With rVV10, we obtain for tantalum telluride (TaTe5) (space group Cmcm) a heat of formation of -0.09 eV per atom.